Compound & Symmetry & System & Method & Remark & Result \\
\hline
tetragonal MgHg₄STe₄(100) slab & I4̄m2 & 9.1 Å thick film & SG4 & doubtful: it includes the strain energy of another functional's geometry & surface energy σ 0.16 J m⁻² \\
HfV2Ga4 & I4/mmm & - & HSE06 & doubtful: it includes the strain energy of another functional's geometry & formation enthalpy -0.44 eV atom⁻¹ \\
rhombohedral LaPdAuAg & R3m & neutral vacancy on the Au sublattice, supercell size: 32 atoms, reference: pure elements & PBEsol & - & energy of formation 1.25 eV \\
tetragonal Pd₁₂In₃Sn & P4/mmm & Ga at the In position (site 1 of 2), on 1 of 6 sublattice sites & r2SCAN & - & a-axis lattice constant 3.999 Å; lattice constant c 15.84 Å; ⟨d⟩ from the doped site to its 12 NNs 2.775 Å; relative change in mean atomic volume -1.014 % \\